compound	symmetry	system	method	calculated band-gap energy [eV]	lab value
rock-salt indium(II) selenide	Fm-3m	(001) biaxial strain, ε∥ = +2.25%, ε⊥ = 0	DFT-HSE06	0.00	unstrained InSe (layered): band gap 1.29 eV (indirect)
KLiS	P-6m2	-	GW (G₀W₀@HSE06)	4.73	-
Cd2Mg2SSe3	P3m1	+1% (11-20) biaxial strain	WC	1.11	-
ZnIn6GeN8	P-42m	at the lattice parameters of Sc6ZnGeN8	DFT-r2SCAN	0.16	-
Al3Pt4La	R-3m	+1.5% (11-20) biaxial strain	DFT-r2SCAN	0.00	-
Al2Ti6O	Fm-3m	-	MS1	0.00	-
CuRu2Sc3	P4/mmm	at the lattice parameters of Ti3Ru2Cu	DFT-r2SCAN	0.00	-
As4Se3Te3	Cm	at the lattice parameters of Sb4Se3Te3	HSE06+D3	0.53	unstrained As2Se1.5Te1.5 (alloy, amorphous): optical gap 0.94 eV (optical absorption edge)
BaLuTe2	R-3m	on the lattice of BaLaTe2	HISS+SOC	0.00	-
In5AlP6	P-31m	-	DFT (LDA)	0.00	-
Zn2BaO3	Immm	-	DFT-HSE06	3.15	-
Hf2N2S	P-3m1	6 GPa	HSEsol	1.65	-
BiSn2Cd2As3	C2	-	r²SCAN+rVV10	0.00	-
Pb2CdSn2S5	R-3m	-	r²SCAN+rVV10	0.35	-
Al2Mo3TaTi4	P4mm	-	DFT-HSE06	0.00	-
rock-salt strontia	Fm-3m	-1.2% (110) biaxial strain	mTASK	5.37	unstrained SrO (Fm-3m): band gap 5.8 eV
ZnAu2Al	P4/mmm	-	rMS-RPBEl	0.00	-
AlScBi2O6	R3	-0.75% (0001) biaxial strain	DFT (LDA)	2.91	-
TaScMg2O6	R3	(0001) biaxial strain, ε∥ = +1.5%, ε⊥ = 0	DFT-HSE06	6.08	-
chalcopyrite silver gallium diselenide	-	-	B3LYP	1.47	band gap 1.8 eV (chalcopyrite, 298 K, direct)
GaLaSe2	P21	-	DFT-HSE06	1.07	-
S	P3221	+1.5% uniaxial strain along [0001], other dimensions held	HSE06+D3	3.27	unstrained S (native sulfur, Fddd): band gap 2.6 eV (approximate)
PtWZr6	I4/mmm	1.5 GPa	r²SCAN+SOC	0.00	-
BaSrCdAs2	Cmc21	on the lattice of BaSrMgAs2	DFT-HSE06	1.24	-